Calculated properties

We ran transition-state theory on rev-vdW-DF2//r2SCAN+rVV10 on the reaction O-H* + Hf(NEtMe)4 → O-Hf(NEtMe)3* + HNEtMe (Hf(NEtMe)4 = tetrakis(ethylmethylamido)hafnium) at a full inhibitor layer of trimethoxy(propyl)silane (bound by Si(nPr)(OMe)3 + H* → SiC5H13O2* + CH4O; 2.8 per nm²), less one molecule per cell, on OH-terminated amorphous SiO2 (4.1 OH nm⁻²) (10 Pa gas pressure, 1.45 nm² cell) (remark: not checked against measurements; crowded by its periodic images; from a constrained structure, not a true saddle; one patch of a glass that a learned potential made; the slab has a lower form; with estimated vibrations) and found that its log10 of the site-normalised net rate (s⁻¹) at 150 °C, parallel reactions not considered is 0.1, its log10 of the site-normalised net rate (s⁻¹) at 250 °C, parallel reactions not considered is -1.5 and its log10 of the site-normalised net rate (s⁻¹) at 350 °C, parallel reactions not considered is -2.5.